First-principles data

monoclinic iron tin arsenide FeSnAs (P2$_{1}$); r2SCAN+rVV10; theoretical density: 7.38 g/cm^3; energy relative to competing phases: 94 meV per atom; cohesive energy (E$_{coh}$): 3.81 eV/atom; Fermi-level density of states: 0.35 per eV per atom
cubic ordered InSb$_{0.25}$As$_{0.75}$ (P-43m); r2SCAN+rVV10; theoretical density: 5.63 g/cm^3; energy relative to competing phases: 18 meV per atom; cohesive energy (E$_{coh}$): 3.12 eV/atom; Fermi-level density of states: 0.00 per eV per atom
monoclinic AlB$_{2}$InO$_{6}$ (C2); r²SCAN; theoretical density: 4.52 g/cm^3; energy relative to competing phases: 66 meV per atom; cohesive energy (E$_{coh}$): 6.11 eV/atom
LiInSnP2S (Pca21); r²SCAN; theoretical density: 3.82 g/cm^3; energy relative to competing phases: 42 meV per atom; cohesive energy (E$_{coh}$): 3.39 eV/atom